First-principles data

Within r2SCAN+D4, Zr3Rh2IrBi3 [Imm2] is found to have a formation energy from the elements of -0.81 eV per atom. Within r2SCAN+U, AgZnF3 [P4/mmm] (no spin) is found to have a formation energy from the elements of -1.97 eV per atom. hexagonal Be$_3$BN$_3$ [P6$_3$/m, #176] was studied in DFT-r2SCAN, where its formation energy from the elements equals -1.15 eV per atom. Within r2SCAN+rVV10, monoclinic SiNH$_7$ [Cm, #8] is found to have a formation energy from the elements of -0.14 eV per atom. Within r2SCAN+rVV10, tetragonal ZnRb$_2$SiS$_4$ [I-4, #82] is found to have a formation energy from the elements of -1.19 eV per atom. Within DFT-r2SCAN, orthorhombic Cu$_2$SrGeSe$_4$ [Ama2, #40] is found to have a formation energy from the elements of -0.82 eV per atom. Within DFT-r2SCAN, tetragonal Fe$_2$LiP$_2$ [I4/mmm, #139] is found to have a formation energy from the elements of -0.47 eV per atom. Within DFT-PBEsol, tetragonal Zn$_{12}$Ag$_3$IrRh$_8$ [I4/mmm, #139] is found to have a formation energy from the elements of -0.34 eV per atom. rhombohedral AuNa$_3$Te$_2$ [R-3c, #167] was studied in DFT-r2SCAN, where its formation energy from the elements equals -0.90 eV per atom. Within DFT-r2SCAN, rhombohedral ThBaI$_6$ [R-3, #148] is found to have a formation energy from the elements of -1.64 eV per atom. rhombohedral potassium azide [R-3m, #166] was studied in DFT-r2SCAN, where its formation energy from the elements equals -0.13 eV per atom. As measured, KN3 (I4/mcm) has a formation enthalpy of -1.4 kJ/mol (298 K). RbMn4AsSe3 [Amm2] was studied in r2SCAN+rVV10, where its formation energy from the elements equals -0.88 eV per atom.